acac* → CH3C(O)CC(CH3)O* + H* reaction on cobalt/silicon-terminated CoSi2(110), acac: acetylacetonate / RPBE//rev-vdW-DF2 (remark: not checked against measurements; the surface itself rearranges) / ΔE of reaction with adsorbates at infinite separation 0.23 eV
hydroxylated β-Ga2O3(010) surface (5.8 terminal OH nm⁻², 5.8 bridging OH nm⁻²), reaction O-H* + Ta(NMe2)5 → O-Ta(NMe2)4* + HNMe2 (first ligand exchange), 1.37 nm² cell / ωB97M-V//r²SCAN+rVV10 (remark: not checked against measurements; other bonds change too) / overall reaction energy, from separated reactants to separated products -0.93 eV / reaction energy ΔE, separated reactants → adsorbed products (before desorption) -1.42 eV / desorption energy of the gas-phase product 0.49 eV
reaction CoH(tmeda)Cl* → Co(tmeda)Cl* + H* on Co(0001), tmeda: tetramethylethylenediamine / rev-vdW-DF2 (remark: this method puts whole depositions too far uphill; a pose with a barely broken bond is lower) / ΔE of reaction with adsorbates at infinite separation 0.09 eV
SiH3Cl(ads) → SiH3(ads) + Cl(ads) on NbSi2(10-12) (Si termination, I precoverage 5.2 nm⁻²), 1.53 nm² cell / r²SCAN+rVV10//rev-vdW-DF2 (remark: not checked against measurements; the layer rearranges into a higher form than its reference, and a lower one may exist; an adsorbed state may be short-lived) / ΔE of reaction with adsorbates at infinite separation -0.74 eV